First-principles data

Q: What does ωB97M-V/SMD//B3LYP-D4 with no outer waters give for [Hg(C₆H₅N₃)(H₂O)₅]2+ in water (distorted octahedral, singlet, ligand bound by 1 ring N, protonated at ring N; ligand, in any protonation state: benzotriazole)?
A: The Wiberg bond index (WBI) for Hg–N(ligand ring) is 0.29, the minimum Hg–water Wiberg bond order is 0.07 and the max. WBI(Hg–OH2) is 0.17.